LDA on r2SCAN+rVV10 geometries run on M-phase (P21/c) HfO2 (110) film with 12 layers of metal ions and vacuum on both sides, bare (remark: not checked against measurements) finished: surface formation energy (mean of both faces) = 1.72 J/m², energy measured from that of the bulk P21/c monoclinic structure = 339.4 meV per cation, absolute electrostatic potential energy difference between the vacuum regions on either side of the slab = 0.00 eV